{"compound": "clean Rh(111) surface after uptake of 16.1 F atoms/nm²", "system": "0.75 nm² supercell", "method": "r²SCAN+rVV10", "remark": "a rebuilt layer, which a real surface needn't reach; r2SCAN+rVV10's magnetism here may be an artefact", "mean Bader charge before the modification (lifted surface Rh bonded to 4 F of the added atoms) [e]": -0.05, "mean Bader charge after the modification (lifted surface Rh bonded to 4 F of the added atoms) [e]": 1.20, "mean length of the intact back bonds to Rh before the modification (lifted surface Rh bonded to 4 F of the added atoms) [Å]": 2.678, "mean length of the intact back bonds to Rh after the modification (lifted surface Rh bonded to 4 F of the added atoms) [Å]": 2.822}